Computed values

1. SrTiSiO5 in C2/c, electrons: HSE06 + spin-orbit coupling Seebeck coefficient α for a doping density of 1e+18/cm³ at 900 K -816 μV/K, Seebeck coefficient α for a doping density of 1e+19/cm³ at 900 K -617 μV/K, Seebeck coefficient α for a doping density of 1e+20/cm³ at 900 K -419 μV/K, Seebeck coefficient α for a doping density of 1e+21/cm³ at 900 K -222 μV/K
2. LiBaGe2 in Pnma, electrons: HSE06 + spin-orbit coupling Seebeck coefficient α for a doping density of 1e+19/cm³ at 900 K 4 μV/K, Seebeck coefficient α for a doping density of 1e+20/cm³ at 900 K 4 μV/K, Seebeck coefficient α for a doping density of 1e+21/cm³ at 900 K 9 μV/K
3. monoclinic SrInF5 in No. 15, mobile holes (h⁺): HSE06 + spin-orbit coupling Seebeck coefficient α for a doping density of 1e+18/cm³ at 900 K 826 μV/K, Seebeck coefficient α for a doping density of 1e+19/cm³ at 900 K 628 μV/K, Seebeck coefficient α for a doping density of 1e+20/cm³ at 900 K 430 μV/K, Seebeck coefficient α for a doping density of 1e+21/cm³ at 900 K 232 μV/K
4. orthorhombic Ba2Si (dibarium silicide) in No. 62, mobile holes (h⁺): r2SCAN + spin-orbit coupling (remark: The undoped crystal's own electrons and holes change the coefficient by 10 μV/K or more up to 10¹⁸ per cm³ at 300 K, up to 10¹⁹ at 600 K and up to 10²⁰ at 900 K, and the second set's often at heavier doping and lower temperature too. Those values, of which some even have their sign reversed, hang on the gap, and on giving electrons and holes the same relaxation time. r2SCAN usually makes a gap too narrow. HSE06 gives these bands a gap of 0.32 eV) Seebeck coefficient α for a doping density of 1e+18/cm³ at 900 K -27 μV/K, Seebeck coefficient α for a doping density of 1e+19/cm³ at 900 K 15 μV/K
5. tetragonal Pt3Sb in No. 139, conduction electrons: HSE06 + spin-orbit coupling Seebeck coefficient α for a doping density of 1e+20/cm³ at 900 K -4 μV/K
6. Bi4GeTe6S in P-3m1, electrons: HSE06 + spin-orbit coupling Seebeck coefficient α for a doping density of 1e+18/cm³ at 900 K -43 μV/K
7. 8H-SiC in P63mc, holes: r2SCAN + spin-orbit coupling Seebeck coefficient α for a doping density of 1e+18/cm³ at 900 K 751 μV/K, Seebeck coefficient α for a doping density of 1e+20/cm³ at 900 K 356 μV/K
8. Ca5Ga2Sb6 in Pbam, electrons: r2SCAN + spin-orbit coupling (remark: The undoped crystal's own electrons and holes change the coefficient by 10 μV/K or more up to 10¹⁹ per cm³ at 300 K, up to 10²⁰ at 600 K and up to 10²⁰ at 900 K, and the second set's often at heavier doping and lower temperature too. Those values hang on the gap, and on giving electrons and holes the same relaxation time. r2SCAN usually makes a gap too narrow. HSE06 gives these bands a gap of 0.30 eV) Seebeck coefficient α for a doping density of 1e+21/cm³ at 900 K -38 μV/K
9. tetragonal ZrCuGeAs in No. 129, mobile holes (h⁺): r2SCAN + spin-orbit coupling (remark: The undoped crystal's own electrons and holes change the coefficient by 10 μV/K or more up to 10²¹ per cm³ at 300 K, up to 10²¹ at 600 K and up to 10²¹ at 900 K, and the second set's often at heavier doping and lower temperature too. Those values, of which some even have their sign reversed, hang on the overlap, and on giving electrons and holes the same relaxation time. r2SCAN can close a real gap) Seebeck coefficient α for a doping density of 1e+21/cm³ at 900 K 9 μV/K
10. orthorhombic YWC2 in No. 62, conduction electrons: HSE06 + spin-orbit coupling Seebeck coefficient α for a doping density of 1e+18/cm³ at 900 K 0 μV/K, Seebeck coefficient α for a doping density of 1e+19/cm³ at 900 K 0 μV/K, Seebeck coefficient α for a doping density of 1e+20/cm³ at 900 K 0 μV/K, Seebeck coefficient α for a doping density of 1e+21/cm³ at 900 K -1 μV/K
11. tetragonal Cu2ZnO4 in No. 141, mobile holes (h⁺): HSE06 + spin-orbit coupling Seebeck coefficient α for a doping density of 1e+18/cm³ at 900 K 887 μV/K, Seebeck coefficient α for a doping density of 1e+19/cm³ at 900 K 688 μV/K, Seebeck coefficient α for a doping density of 1e+20/cm³ at 900 K 490 μV/K, Seebeck coefficient α for a doping density of 1e+21/cm³ at 900 K 291 μV/K
12. monoclinic Lu2Ti2O7 (lutetium dititanate) in No. 12, mobile holes (h⁺): HSE06 + spin-orbit coupling Seebeck coefficient α for a doping density of 1e+18/cm³ at 900 K 826 μV/K, Seebeck coefficient α for a doping density of 1e+19/cm³ at 900 K 628 μV/K, Seebeck coefficient α for a doping density of 1e+20/cm³ at 900 K 430 μV/K, Seebeck coefficient α for a doping density of 1e+21/cm³ at 900 K 237 μV/K
13. trigonal Bi4As2S3 in No. 164, conduction electrons: HSE06 + spin-orbit coupling Seebeck coefficient α for a doping density of 1e+18/cm³ at 900 K 28 μV/K, Seebeck coefficient α for a doping density of 1e+19/cm³ at 900 K 9 μV/K
14. Sn5TeS4 in C2/m, electrons: r2SCAN + spin-orbit coupling (remark: The undoped crystal's own electrons and holes change the coefficient by 10 μV/K or more up to 10¹⁹ per cm³ at 300 K, up to 10²⁰ at 600 K and up to 10²⁰ at 900 K, and the second set's often at heavier doping and lower temperature too. Those values, of which some even have their sign reversed, hang on the gap, and on giving electrons and holes the same relaxation time. r2SCAN can close a real gap. HSE06 gives these bands no gap) Seebeck coefficient α for a doping density of 1e+18/cm³ at 900 K 3 μV/K, Seebeck coefficient α for a doping density of 1e+19/cm³ at 900 K -23 μV/K
15. double perovskite Ba2YBiO6 in Fm-3m, holes: HSE06 + spin-orbit coupling Seebeck coefficient α for a doping density of 1e+18/cm³ at 900 K 872 μV/K, Seebeck coefficient α for a doping density of 1e+19/cm³ at 900 K 673 μV/K, Seebeck coefficient α for a doping density of 1e+20/cm³ at 900 K 475 μV/K, Seebeck coefficient α for a doping density of 1e+21/cm³ at 900 K 278 μV/K
16. hexagonal CdS (cadmium monosulfide) in No. 186, mobile holes (h⁺): HSE06 + spin-orbit coupling Seebeck coefficient α for a doping density of 1e+18/cm³ at 900 K 729 μV/K, Seebeck coefficient α for a doping density of 1e+19/cm³ at 900 K 531 μV/K, Seebeck coefficient α for a doping density of 1e+20/cm³ at 900 K 335 μV/K
17. tetragonal Cu2MgSiSe4 in No. 121, mobile holes (h⁺): HSE06 + spin-orbit coupling Seebeck coefficient α for a doping density of 1e+18/cm³ at 900 K 734 μV/K, Seebeck coefficient α for a doping density of 1e+19/cm³ at 900 K 536 μV/K, Seebeck coefficient α for a doping density of 1e+20/cm³ at 900 K 343 μV/K, Seebeck coefficient α for a doping density of 1e+21/cm³ at 900 K 178 μV/K
18. hexagonal Ba(BF4)(PF6) in No. 189, conduction electrons: HSE06 + spin-orbit coupling Seebeck coefficient α for a doping density of 1e+21/cm³ at 900 K -34 μV/K
19. tetragonal ThPSe in No. 129, mobile holes (h⁺): r2SCAN + spin-orbit coupling (remark: The undoped crystal's own electrons and holes change the coefficient by 10 μV/K or more up to 10²¹ per cm³ at 300 K, up to 10²¹ at 600 K and up to 10²¹ at 900 K, and the second set's often at heavier doping and lower temperature too. Those values hang on the overlap, and on giving electrons and holes the same relaxation time. r2SCAN can close a real gap) Seebeck coefficient α for a doping density of 1e+18/cm³ at 900 K 3 μV/K, Seebeck coefficient α for a doping density of 1e+19/cm³ at 900 K 3 μV/K, Seebeck coefficient α for a doping density of 1e+20/cm³ at 900 K 3 μV/K, Seebeck coefficient α for a doping density of 1e+21/cm³ at 900 K 3 μV/K
20. trigonal SrNiTeO6 in No. 149, mobile holes (h⁺): HSE06 + spin-orbit coupling (remark: The holes are so heavy that they may hop rather than move in bands, which the calculation assumes) Seebeck coefficient α for a doping density of 1e+18/cm³ at 900 K 887 μV/K, Seebeck coefficient α for a doping density of 1e+19/cm³ at 900 K 689 μV/K, Seebeck coefficient α for a doping density of 1e+20/cm³ at 900 K 491 μV/K, Seebeck coefficient α for a doping density of 1e+21/cm³ at 900 K 292 μV/K
21. tetragonal HfSiTe (hafnium silicon telluride) in No. 129, mobile holes (h⁺): r2SCAN + spin-orbit coupling (remark: The undoped crystal's own electrons and holes change the coefficient by 10 μV/K or more up to 10²¹ per cm³ at 300 K, up to 10²¹ at 600 K and up to 10²¹ at 900 K, and the second set's often at heavier doping and lower temperature too. Those values, of which some even have their sign reversed, hang on the overlap, and on giving electrons and holes the same relaxation time. r2SCAN can close a real gap. HSE06 gives these bands no gap) Seebeck coefficient α for a doping density of 1e+21/cm³ at 900 K -1 μV/K
22. triclinic Ba4VN4 in No. 2, conduction electrons: HSE06 + spin-orbit coupling Seebeck coefficient α for a doping density of 1e+18/cm³ at 900 K -7 μV/K
23. orthorhombic ScOCl (scandium oxide chloride) in No. 59, conduction electrons: HSE06 + spin-orbit coupling Seebeck coefficient α for a doping density of 1e+18/cm³ at 900 K -827 μV/K, Seebeck coefficient α for a doping density of 1e+19/cm³ at 900 K -628 μV/K, Seebeck coefficient α for a doping density of 1e+20/cm³ at 900 K -430 μV/K, Seebeck coefficient α for a doping density of 1e+21/cm³ at 900 K -235 μV/K
24. monoclinic AgAuTeSe3 in No. 11, conduction electrons: r2SCAN + spin-orbit coupling (remark: The undoped crystal's own electrons and holes change the coefficient by 10 μV/K or more up to 10¹⁹ per cm³ at 300 K, up to 10²⁰ at 600 K and up to 10²⁰ at 900 K, and the second set's often at heavier doping and lower temperature too. Those values, of which some even have their sign reversed, hang on the overlap, and on giving electrons and holes the same relaxation time. r2SCAN can close a real gap. HSE06 gives these bands a gap of 0.28 eV) Seebeck coefficient α for a doping density of 1e+18/cm³ at 900 K -2 μV/K, Seebeck coefficient α for a doping density of 1e+19/cm³ at 900 K -14 μV/K
25. hexagonal GST225 in No. 164, conduction electrons: r2SCAN + spin-orbit coupling (remark: The undoped crystal's own electrons and holes change the coefficient by 10 μV/K or more up to 10¹⁹ per cm³ at 300 K, up to 10²⁰ at 600 K and up to 10²¹ at 900 K, and the second set's often at heavier doping and lower temperature too. Those values, of which some even have their sign reversed, hang on the gap, and on giving electrons and holes the same relaxation time. r2SCAN usually makes a gap too narrow) Seebeck coefficient α for a doping density of 1e+18/cm³ at 900 K -10 μV/K, Seebeck coefficient α for a doping density of 1e+19/cm³ at 900 K -15 μV/K, Seebeck coefficient α for a doping density of 1e+20/cm³ at 900 K -64 μV/K
26. 8H-zinc monosulfide in No. 186, conduction electrons: HSE06 + spin-orbit coupling Seebeck coefficient α for a doping density of 1e+18/cm³ at 900 K -433 μV/K, Seebeck coefficient α for a doping density of 1e+19/cm³ at 900 K -241 μV/K, Seebeck coefficient α for a doping density of 1e+20/cm³ at 900 K -87 μV/K
27. tetragonal Ti3Pt4Sb4 in No. 121, conduction electrons: HSE06 + spin-orbit coupling Seebeck coefficient α for a doping density of 1e+18/cm³ at 900 K -746 μV/K, Seebeck coefficient α for a doping density of 1e+19/cm³ at 900 K -568 μV/K, Seebeck coefficient α for a doping density of 1e+20/cm³ at 900 K -372 μV/K, Seebeck coefficient α for a doping density of 1e+21/cm³ at 900 K -192 μV/K
28. monoclinic AgAuCl4 (silver tetrachloroaurate) in No. 15, mobile holes (h⁺): r2SCAN + spin-orbit coupling (remark: The undoped crystal's own electrons and holes change the coefficient by 10 μV/K or more up to 10¹⁸ per cm³ at 600 K and up to 10¹⁹ at 900 K, and the second set's often at heavier doping and lower temperature too. Those values, of which some even have their sign reversed, hang on the gap, and on giving electrons and holes the same relaxation time. r2SCAN usually makes a gap too narrow. HSE06 gives these bands a gap of 1.83 eV) Seebeck coefficient α for a doping density of 1e+18/cm³ at 900 K -141 μV/K
29. monoclinic Au2HfTe3 in No. 12, mobile holes (h⁺): r2SCAN + spin-orbit coupling (remark: The undoped crystal's own electrons and holes change the coefficient by 10 μV/K or more up to 10¹⁹ per cm³ at 600 K and up to 10²⁰ at 900 K, and the second set's often at heavier doping and lower temperature too. Those values, of which some even have their sign reversed, hang on the gap, and on giving electrons and holes the same relaxation time. r2SCAN usually makes a gap too narrow. HSE06 gives these bands a gap of 0.71 eV) Seebeck coefficient α for a doping density of 1e+19/cm³ at 900 K 25 μV/K
30. tetragonal Rb2LaNb2O7Cl in No. 123, mobile holes (h⁺): HSE06 + spin-orbit coupling Seebeck coefficient α for a doping density of 1e+18/cm³ at 900 K 803 μV/K, Seebeck coefficient α for a doping density of 1e+19/cm³ at 900 K 604 μV/K, Seebeck coefficient α for a doping density of 1e+20/cm³ at 900 K 406 μV/K, Seebeck coefficient α for a doping density of 1e+21/cm³ at 900 K 207 μV/K
31. LaAgO2 in P63/mmc, holes: HSE06 + spin-orbit coupling Seebeck coefficient α for a doping density of 1e+18/cm³ at 900 K 856 μV/K, Seebeck coefficient α for a doping density of 1e+19/cm³ at 900 K 657 μV/K, Seebeck coefficient α for a doping density of 1e+20/cm³ at 900 K 459 μV/K, Seebeck coefficient α for a doping density of 1e+21/cm³ at 900 K 260 μV/K
32. trigonal Bi4SnTe7 in No. 164, mobile holes (h⁺): r2SCAN + spin-orbit coupling (remark: The undoped crystal's own electrons and holes change the coefficient by 10 μV/K or more up to 10¹⁹ per cm³ at 300 K, up to 10²⁰ at 600 K and up to 10²⁰ at 900 K, and the second set's often at heavier doping and lower temperature too. Those values, of which some even have their sign reversed, hang on the gap, and on giving electrons and holes the same relaxation time. r2SCAN usually makes a gap too narrow. HSE06 gives these bands a gap of 0.06 eV) Seebeck coefficient α for a doping density of 1e+18/cm³ at 900 K -24 μV/K, Seebeck coefficient α for a doping density of 1e+19/cm³ at 900 K -16 μV/K, Seebeck coefficient α for a doping density of 1e+20/cm³ at 900 K 51 μV/K